First-principles data

Crystal	Symmetry	System	Method	Remark	Ionization potential (IP) [eV]
Mg3ZnO4(110) surface	P4/mmm, tetragonal	6.3 Å film	HSEsol	-	5.75
GaAl2P3	-	film with its surfaces parallel to the (010) planes, about 12 Å thick ({110} on the underlying cubic axes), with As for the outermost P	HSE06@PBE	-	5.71
BaSrO2(11-20) surface	R-3m, rhombohedral	9.6 Å film	PBEsol	-	2.85
GeSc2Te4(100) surface	I-4m2, tetragonal	8.9 Å film	SCAN	-	4.86
MgSn2Ge3O6	-	two-dimensional crystal	HSE06	doubtful	5.96
Al3PSb2(100) surface	Imm2, orthorhombic	6.3 Å film	PBEsol	-	5.19
Ge-IV(110) surface	-	7.3 Å film, hydrogen-capped	LDA	-	4.58
tetragonal SiS2(110) surface	I-42d, tetragonal	11.7 Å film	r2SCAN	-	7.03